Relaxed structures from a DFT study of Sc on Hf's site next to Sc on Hf's site in HfO2 (P21/c)

They can include metastable forms, forms that only their symmetry keeps from distorting, and reference structures, such as a clean host or a free molecule. Many lattices were held, and may come from another functional. Learned potentials proposed many of the starting structures, and made any amorphous part.

A supercell with the defect (46 Hf, 96 O and 2 Sc atoms, charge -1, net moment 1 μB), relaxed in HSE06:
144
Lattice="-4.2489 10.3633 -5.2169 4.2489 10.3633 5.2169 11.0918 -5.1816 -5.2374" pbc="T T T"
Sc 7.679 5.296 -8.876
O 6.124 6.519 -7.929
O 6.613 3.81 -7.718
O 6.653 9.024 -7.732
O 8.489 11.242 -7.052
O 8.475 0.868 -7.048
O 3.353 6.044 -7.032
O 8.484 6.077 -7.045
Hf 5.084 4.971 -6.763
Hf 5.085 10.142 -6.765
Hf 7.302 2.373 -6.317
Hf 7.299 7.537 -6.327
Hf 2.19 7.556 -6.308
O 9.022 -1.715 -6.034
O 3.907 3.458 -6.024
O 9.021 3.463 -6.049
O -1.199 8.632 -6.03
O 3.908 8.641 -6.032
O 9.008 8.652 -6.017
O 10.861 -3.893 -5.369
O 10.853 1.247 -5.358
O 10.848 11.598 -5.355
O 5.74 1.256 -5.343
O 0.631 6.434 -5.339
O 5.733 6.433 -5.333
O 10.85 6.44 -5.343
O 0.649 11.601 -5.343
O 5.739 11.619 -5.349
O 6.219 3.926 -5.116
O 1.105 9.102 -5.108
O 6.21 9.109 -5.115
O 8.052 1.717 -4.434
O 2.935 6.906 -4.426
O 8.042 6.894 -4.43
O -2.13 12.052 -4.415
O 2.94 12.088 -4.424
O 8.047 12.071 -4.441
Hf 9.769 2.81 -4.162
Hf 9.759 7.982 -4.154
Hf 9.761 13.166 -4.16
Hf 9.781 -2.406 -4.148
Hf 4.652 2.811 -4.143
Hf -0.472 8.002 -4.136
Hf 4.652 7.993 -4.143
Sc -0.36 13.22 -4.14
Hf 4.652 13.171 -4.149
Hf 6.88 0.215 -3.7
Hf 12.007 0.202 -3.707
Hf 1.76 5.409 -3.701
Hf 6.866 5.397 -3.702
Hf 11.989 5.397 -3.712
Hf 1.749 10.592 -3.692
Hf 6.872 10.577 -3.706
Hf 11.975 10.576 -3.721
Hf 6.869 15.759 -3.704
O 8.593 -0.881 -3.427
O 3.476 4.319 -3.425
O 8.588 4.307 -3.427
O -1.609 9.514 -3.431
O 3.478 9.494 -3.418
O 8.584 9.484 -3.413
O 3.49 14.686 -3.426
O 8.577 14.666 -3.426
O 5.306 1.333 -2.733
O 10.425 1.332 -2.745
O 0.185 6.519 -2.729
O 5.311 6.522 -2.729
O 10.422 6.511 -2.737
O 0.231 11.698 -2.695
O 5.315 11.699 -2.737
O 10.416 11.681 -2.744
O 5.305 16.885 -2.735
O 5.785 -1.335 -2.504
O 5.78 3.843 -2.515
O 10.896 3.844 -2.517
O 0.66 3.858 -2.511
O 0.684 9.027 -2.499
O 5.786 9.028 -2.501
O 10.897 9.023 -2.51
O 0.714 14.249 -2.478
O 5.786 14.208 -2.503
O 7.618 0.869 -1.823
O 2.498 6.064 -1.821
O 7.616 6.052 -1.815
O 12.733 6.059 -1.828
O 2.528 11.247 -1.815
O 7.616 11.236 -1.816
O 2.507 16.423 -1.81
O 2.492 0.866 -1.748
Hf -0.907 10.174 -1.559
Hf 4.229 -0.217 -1.516
Hf -0.907 4.97 -1.529
Hf 4.209 4.951 -1.522
Hf 9.332 4.962 -1.542
Hf 4.218 10.148 -1.537
Hf 9.333 10.145 -1.54
Hf -0.896 15.301 -1.543
Hf 4.215 15.333 -1.537
Hf 1.313 2.413 -1.127
Hf 6.432 2.378 -1.087
Hf 11.553 2.369 -1.107
Hf 1.322 7.561 -1.089
Hf 6.436 7.551 -1.089
Hf 11.556 7.554 -1.097
Hf 1.317 12.736 -1.099
Hf 6.442 12.74 -1.088
Hf 1.316 17.923 -1.08
O 3.034 3.476 -0.827
O 8.167 3.453 -0.82
O 13.247 3.476 -0.82
O 8.153 8.646 -0.807
O 3.043 8.65 -0.801
O 3.048 13.825 -0.813
O 4.866 6.449 -0.118
O 9.984 6.439 -0.128
O 4.88 11.618 -0.123
O 0.26 3.907 0.115
O 10.466 3.927 0.099
O 5.407 3.957 0.076
O 0.239 9.106 0.112
O 5.355 9.113 0.115
O 10.463 9.107 0.102
O 0.236 14.275 0.117
O 5.353 14.289 0.106
O 0.205 19.434 0.09
O 2.072 6.898 0.794
O 7.181 6.911 0.796
O 12.295 6.895 0.783
O 2.075 12.076 0.791
O 7.176 12.088 0.813
O 2.059 17.268 0.804
Hf 3.784 7.992 1.081
Hf 8.895 7.994 1.074
Hf 3.779 13.173 1.062
Hf 6.005 5.397 1.521
Hf 6.004 10.574 1.527
O 2.589 4.27 1.822
O 2.616 9.495 1.816
O 7.726 9.507 1.807
O 2.605 14.672 1.801
O 4.439 6.528 2.49
O 4.454 11.71 2.48
O 4.926 9.041 2.72
Hf 3.365 10.154 3.714
